First-principles data

Formula, Symmetry, Functional, Remark, Result
Mg2BiAsP2, P1, SCAN+rVV10, doubtful, hole mass (harmonic mean over directions) 0.229 m_e
AgCuIn₂SeSTe₂, "P1, #1", HSE, -, hole mass (harmonic mean over directions) 0.228 m_e; energy of mixing from AgCuIn2Se2Te2 and AgCuIn2S2Te2 in the C2 structure -0.851 meV/atom
In₃GaGe₄O₁₄, "R3̄m, #166", r²SCAN+D3(BJ), -, hole mass (harmonic mean over directions) 2.300 m_e; highest zone-centre vibration of the computed cell 849.3 cm⁻¹
CaAuO2, C2/m, r²SCAN+D3(BJ)-ATM, -, hole mass (harmonic mean over directions) 0.624 m_e
HfAuGa, F-43m, LMBJ, -, hole mass (harmonic mean over directions) 0.730 m_e
GePtS₂Se₂, "Imm2, #44", GGA-PBEsol, -, hole mass (harmonic mean over directions) 0.511 m_e; shear modulus (Hill average) 33.02 GPa; Young's modulus (Hill average) 81.23 GPa; Poisson's ratio (Hill average) 0.230; longitudinal speed of sound in a polycrystal 3.824 km/s
CsScTe₂, "R3̄m, #166", GGA-PBEsol, -, hole mass (harmonic mean over directions) 0.273 m_e; shear modulus (Hill average) 18.83 GPa; Young's modulus (Hill average) 47.27 GPa; elastic constant C11 54.86 GPa; elastic constant C12 16.20 GPa
Ba₃As₂P₄N₈O₆, "P1̄, #2", GGA-PBEsol, doubtful, hole mass (harmonic mean over directions) 1.592 m_e
CsRbK₂Br₄, "P2/m, #10", TPSS, doubtful, hole mass (harmonic mean over directions) 1.671 m_e
KRbLaYTe₂S₂, "P2/m, #10", GGA-PBEsol, -, hole mass (harmonic mean over directions) 0.388 m_e; shear modulus (Hill average) 19.95 GPa; Young's modulus (Hill average) 49.65 GPa; highest zone-centre vibration of the computed cell 220.6 cm⁻¹; Poisson's ratio (Hill average) 0.244; longitudinal speed of sound in a polycrystal 3.720 km/s
CuMn₂InTe₄, "I4̄2m, #121", PBEsol+U, -, hole mass (harmonic mean over directions) 0.333 m_e; largest spin moment on one atom 4.505 μB
Rb₂YH₅, "I4mm, #107", HSE, doubtful, hole mass (harmonic mean over directions) 3.918 m_e
Pb₄GeS₃Se₂, "I4mm, #107", TASK, -, hole mass (harmonic mean over directions) 0.346 m_e
K₂InTlI₆, "R3, #146", GGA-PBEsol, -, hole mass (harmonic mean over directions) 0.952 m_e; shear modulus (Hill average) 4.00 GPa; Young's modulus (Hill average) 10.91 GPa; elastic constant C11 21.96 GPa; elastic constant C12 13.98 GPa
Be₂GeTiP₄, "I4̄, #82", GGA-PBEsol, doubtful, hole mass (harmonic mean over directions) 1.659 m_e
ScSbO₄, "P2₁/c, #14", mTASK, -, hole mass (harmonic mean over directions) 1.852 m_e